DFT results

Calculations on Zr0.8Al0.2O1.9 on GaN with r2SCAN with hybrid band edges (remark: a learned potential made the glass) yield a valence-band offset ΔEv (barrier for holes from GaN into Zr0.8Al0.2O1.9) of 0.987 eV.
Calculations on crystalline Hf3Al on amorphous ZrO2 with 7 O/nm² between them with r2SCAN with HSE06 band edges (remark: a learned potential made the glass; doubtful) yield a p-type SBH of 4.222 eV.
With r2SCAN with hybrid band edges, we obtain for Ti0.9La0.1O1.95 on 4H-SiC (remark: a learned potential made the glass) a valence-band offset ΔEv (barrier for holes from 4H-SiC into Ti0.9La0.1O1.95) of 2.029 eV.
With r2SCAN with HSE06 band edges, we obtain for crystalline TaZr on amorphous Al2O3 with 2 O/nm² between them (remark: a learned potential made the glass; doubtful) a p-type SBH of 4.843 eV.
Calculations on the MoY/SiO2 interface with r2SCAN with HSE06 band edges (remark: a learned potential made the glass; doubtful) yield a p-type SBH of 6.06 eV.
Calculations on the largely disordered BaY/Al2O3 interface, interfacial oxygen 2 nm⁻² with r2SCAN with HSE06 band edges (remark: a learned potential made the glass; doubtful) yield a p-type SBH of 5.447 eV.
With r2SCAN with HSE06 band edges, we obtain for the crystalline Re3Hf/ZrO2 interface (remark: a learned potential made the glass; doubtful) a p-type SBH of 3.954 eV.
Calculations on crystalline NbVN2 on amorphous ZrO2 with 2 O/nm² between them with r2SCAN with HSE06 band edges (remark: a learned potential made the glass; doubtful) yield a p-type SBH of 3.576 eV.